Calculated properties

When the gas-phase dissociation Cu(nacnac)(SMe2)⁺ → Cu(nacnac)⁺ + Me2S (nacnac: N,N'-dimethyl-2,4-pentanediiminato) is calculated with ωB97M-V//ωB97X-D3(BJ) (remark: not checked against measurements), the dissociation energy at 0 K is 1.52 eV.
When the gas-phase dissociation Ni(OH)(dmamp)⁺ → Ni(OH)⁺ + dmamp (dmamp: 1-dimethylamino-2-methyl-2-propoxo) is calculated with ωB97M-V//ωB97X-D3(BJ) (remark: not checked against measurements), the dissociation energy at 0 K is 4.73 eV.
When the gas-phase dissociation La(OAc)3⁻ → La(OAc)2⁻ + OAc is calculated with ωB97M-V//ωB97X-D3(BJ) (remark: not checked against measurements; the ion is at best metastable), the dissociation energy at 0 K is 5.52 eV.
When the gas-phase dissociation As(NEt2)2(OH)⁺ → As(NEt2)2 + OH⁺ is calculated with ωB97M-V//ωB97X-D3(BJ) (remark: not checked against measurements), the dissociation energy at 0 K is 9.40 eV.